Calculated properties

With r²SCAN, we obtain for rubidium niobate (RbNbO3) (I4/m) a ΔHf of -2.63 eV atom⁻¹.